{"formula": "hP12-WB2", "sg": "P6_3/mmc, hexagonal", "case": "Cl_{B} center (site 1 of 3), 1 in 32", "xc": "GGA-PBE", "remark": "doubtful: it includes the strain energy of another functional's geometry", "substitutional energy [eV]": 6.3}
{"formula": "Sb2Ge3O9", "sg": "P6_3/m, hexagonal", "case": "atomically thin sheet, 1 layer", "xc": "r²SCAN+D3(BJ)", "ionization potential (IP) [eV]": 6.7}
{"formula": "SnGe5(100) slab", "sg": "C2/m, monoclinic", "case": "12.5 Å film, hydrogen-capped", "xc": "HSEsol", "remark": "doubtful: the step to a band edge, which was taken from another method's bands, may not hold here", "computed band-gap energy [eV]": 0.8}
{"formula": "TiIrO4", "sg": "Cmmm, orthorhombic", "case": "V_{O}^0 center (next to 2 Ir and 1 Ti), 24-atom cell", "xc": "revPBE", "DOS near EF (about ±0.4 eV) [states/eV per atom]": 0.435}
{"formula": "zinc-blende InP(110) slab", "sg": "F-43m, cubic", "case": "10.4 Å film", "xc": "GGA-PBEsol", "⟨dNN⟩ [angstrom]": 2.527, "z_max − z_min of the slab's atomic positions [angstrom]": 8.763, "shortest interatomic distance [angstrom]": 2.508}
{"formula": "Sb2SeSI2", "sg": "Pmn2_1, orthorhombic", "xc": "PBE+D3(BJ)", "remark": "doubtful", "electron effective mass [m_e]": 0.38}
{"formula": "CrB-type SrSi(001) slab", "case": "8.1 Å film", "xc": "GGA-PBEsol", "work function φ [eV]": 3.0}
{"formula": "ZrTaCN", "sg": "P3m1, trigonal", "case": "C_{N}^0 center, 36-atom cell, from the pure elements", "xc": "PET-MAD-S 1.6 (machine-learned potential)", "defect formation enthalpy ΔHf [eV]": 1.9}
{"formula": "TaW3", "sg": "Cmmm, orthorhombic", "xc": "EAM (force field)", "shear modulus (VRH average) [GPa]": 128.2, "Young's modulus (Voigt–Reuss–Hill average) [GPa]": 333.2, "polycrystalline Poisson's ratio ν (Hill average)": 0.299, "polycrystalline longitudinal sound velocity [km s⁻¹]": 4.897, "transverse acoustic velocity vT in polycrystalline form [km s⁻¹]": 2.621, "θD from the mean sound velocity [K]": 343.8}
{"formula": "IrNiGeSi", "sg": "Pmm2", "case": "(110) surface, 4.5 Å film", "xc": "GGA-PBEsol", "DOS near EF (about ±0.2 eV) [states/eV per atom]": 0.647}
{"formula": "KF(110) slab", "sg": "Fm-3m, cubic", "case": "9.4 Å film", "xc": "GGA-PBEsol", "surface energy γ [J/m^2]": 0.4}
{"formula": "TiMo", "sg": "P2_1/m, monoclinic", "xc": "GGA-PBE", "a [angstrom]": 2.801, "b lattice parameter [angstrom]": 4.529, "unit-cell edge length c [angstrom]": 5.181, "density ρ [g/cm3]": 7.438, "⟨dNN⟩ [angstrom]": 2.665, "lattice parameter β (conventional cell) [°]": 102.3}
{"formula": "Li", "sg": "P-3m1", "case": "Ga substituting for Li, 1 in 72", "xc": "GGA-PBEsol", "DOS near EF (about ±0.4 eV) [states/eV per atom]": 0.460}
{"formula": "WMoSi4", "sg": "C2/m", "xc": "PET-MAD-S 1.6 (machine-learned potential)", "frequency of the lowest Γ-point optical mode (negative values denote imaginary frequencies) [1/cm]": 118.1}
{"formula": "L12 Fe3Pt(111) slab", "sg": "Pm-3m, cubic", "case": "6.4 Å film", "xc": "GGA-PBEsol", "work function φ [eV]": 5.0}
{"formula": "MgZnO2", "sg": "P3m1", "case": "(11-20) surface, 9.8 Å film", "xc": "WC", "electron affinity [eV]": 3.7}
{"formula": "ordered Ta0.5Nb0.5C(11-20) slab", "sg": "P-6m2, hexagonal", "case": "7.6 Å film", "xc": "r²SCAN", "DOS near EF (about ±0.2 eV) [states/eV per atom]": 0.353}
{"formula": "TiTaSi4", "sg": "F222, orthorhombic", "xc": "WC", "DOS near EF (about ±0.4 eV) [states/eV per atom]": 0.280}
{"formula": "Cs2AgAlCl6", "sg": "Fm-3m, cubic", "case": "V_{Ag}^0 center, 40-atom cell", "xc": "GGA-PBEsol", "mean outward displacement of first-shell atoms from the defect site [angstrom]": 0.102, "largest atomic shift in the host crystal [angstrom]": 0.102}
{"formula": "ordered Sn0.5Ge0.5S0.5Se0.5", "sg": "Pm, monoclinic", "case": "V_{S}^0 center (next to 2 Ge and 1 Sn), 32-atom cell", "xc": "rVV10", "computed width of the largest electronic gap close to EF [eV]": 0.442, "computed electronic gap between occupied and empty levels [eV]": 0.442}
{"formula": "LaY2", "sg": "P-6m2, hexagonal", "case": "Ca_{Y} center (next to 12 Y), 25% Ca", "xc": "GGA-PBE", "DOS near EF (about ±0.4 eV) [states/eV per atom]": 1.739}
{"formula": "AuCu", "sg": "P-6m2, hexagonal", "case": "V_{Cu}^0 center, 36-atom cell", "xc": "GGA-PBE", "remark": "doubtful", "DOS near EF (about ±0.4 eV) [states/eV per atom]": 0.316}
{"formula": "ordered Rb0.5K0.5Sr3", "sg": "P-6m2, hexagonal", "xc": "r²SCAN+D4", "DOS near EF (about ±0.4 eV) [states/eV per atom]": 1.139}
{"formula": "α-Li3N", "case": "V_{Li}^0 center (2-fold site), under +1% of biaxial strain in the (0001) plane, 32-atom cell", "xc": "GGA-PBE", "mean outward displacement of first-shell atoms from the defect site [angstrom]": 0.056, "largest atomic shift in the host crystal [angstrom]": 0.056}